First-principles data

[HSE] YMoB4 in Pbam: net magnetization = 0.00 μB per atom
[r²SCAN] NaYSe2 in R-3m: electronic dielectric permittivity εel (r2SCAN meta-GGA) = 5.35
[r2SCAN, with independent particles] TbAuBi2 in P4/nmm: imaginary part of the film's refractive index at 193 nm = 2.08, optical constant n of the film at a wavelength of 193 nm = 1.22, thickness for OD 3 at 193 nm = 53 nm
[r²SCAN] Au2GeO3 in Cmc21: volume per atom = 16.7 Å³/atom
[r²SCAN] Ca2InSbN4 in Pmn21, (010) surface: E_surf = 0.95 J m-2
[r2SCAN, with independent particles] LiMn3O6 in Cm, gap: own, wavelength: 248, period: 100, width: 30, height: 150: optical constant n of the film at a wavelength of 248 nm = 2.46, imaginary part of the film's refractive index at 248 nm = 1.68
[r²SCAN] Sc3AlO6 in R-3: elastic shear modulus = 95 GPa, tensile modulus = 246 GPa
[r²SCAN] Bi2Cu(SeO3)4(210) surface in P21/c (remark: may be polar): E_surf = 0.36 J m-2
[GGA-PBEsol] CoGe2(201) surface in Cmce, nonmagnetic calculation: E_surf = 1.35 J m-2
[r²SCAN] Sr3Ga8(010) surface in Immm: E_surf = 0.86 J m-2
[r²SCAN] Sr2Au3Bi(113) surface in Fmmm: E_surf = 0.55 J m-2
[r²SCAN] SrZnH4(103) surface in I41/a: E_surf = 0.50 J m-2
[HSE] GdV2O4 in I41/amd: ΔHf = -2.95 eV per atom
[r2SCAN+rVV10] Cu2ZnSiTe3S in Cm, (010) surface: E_surf = 0.65 J m-2
[r2SCANh, of the electrons alone, at long wavelengths] Cd2Zn2TeSe3 in C2: linear birefringence = 0.024, RI = 2.538
[r2SCAN+rVV10] Ag2HgGeSeS3 in Pmn21: volumetric mass density = 5.90 g/cm^3, formation energy with respect to competing phases = 19 meV/atom, cohesive energy per atom = 3.15 eV per atom
[r2SCAN+rVV10] AgCuInGaTe4(110) surface in I-4: E_surf = 0.44 J m-2
[r²SCAN] Nb5W3(104) surface in P4/mmm: E_surf = 2.70 J m-2
[r2SCAN+rVV10] In2Ga in I4/mcm: volume per atom = 23.3 Å³/atom
[r²SCAN] TiNb3Al2C2 in P3m1: net magnetization = 0.00 μB per atom
[an optimally tuned hybrid (PBE-based)] MgCdSi2P4 in I-4: tuned amount of Fock exchange in the short range = 24.4 %, spatial spread of the Wannier orbital on which the hybrid functional is tuned = 2.89 Å²
[HSE] Si2(CN2)N2 in Aea2: calculated bandgap energy = 5.79 eV
[r²SCAN] Mg2NbN3 in P21/c: volume per atom = 10.5 Å³/atom
[r²SCAN] Sc6MgRu5 in Immm: volumetric mass density = 6.49 g/cm^3, formation energy with respect to competing phases = 11 meV/atom, cohesive energy per atom = 5.30 eV per atom, density of states at the Fermi energy = 0.57 per eV per atom
[DD-r2SCANH with spin-orbit coupling] chalcopyrite ZnSiP2 in I-42d: excess of the smallest direct bandgap over the fundamental bandgap at the DD-r2SCANH level = 0.00 eV
[r2SCAN+U] Bi2CoMnO6 in C2/c: largest atom-resolved magnetic moment = 2.75 Bohr magnetons, magnetisation μ0M = 0.59 T, magnetic energy difference ΔE = E_other − EFM (lowest-energy other order) = 7 meV per magnetic atom
[r²SCAN] MgMn2Sb2 in P-3m1: phonon mean free path at 50% cumulative lattice thermal conductivity at 300 K (BTE, r2SCAN) = 11.2 nm, Γ_4ph/Γ_total of heat-carrying phonons at 300 K (r2SCAN, BTE) = 11.5 %
[r²SCAN] ZnAl2O4 spinel in Fd-3m: highest principal lattice thermal conductivity (LTC) at 300 K from an r2SCAN phonon BTE calculation = 29.18 W m-1 K-1, increase in κL from natural abundance to isotopically pure at 300 K in r2SCAN = 3.08 %
[r²SCAN] Cu5Zn2Ge(100) surface in Pm: E_surf = 1.14 J m-2
[r²SCAN] zincblende InSb(100) surface in F-43m: E_surf = 0.57 J m-2
[GGA-PBEsol] SmCuSb2(111) surface in P4/nmm: workfunction = 4.05 eV
[at 0 K, r2SCAN+rVV10] HAsO2 in Pna21: largest clamped electro-optic coefficient = 2.70 pm/V, max. n³r^S = 19.3 pm/V, maximum clamped electro-optic figure of merit n³r/ε (ε along the field) = 2.70 pm/V